Simulation summary

DFT-r2SCAN run on InMgCa (space group I4/mmm) finished: 450 nm reflectance = 59 %, 550 nm reflectance = 62 %, 633 nm reflectance = 57 %, 650 nm reflectance = 59 %
DFT-r2SCAN run on Sn8GaLa2 (space group P4/mmm) finished: 450 nm reflectance = 69 %, 550 nm reflectance = 72 %, 633 nm reflectance = 72 %, 650 nm reflectance = 72 %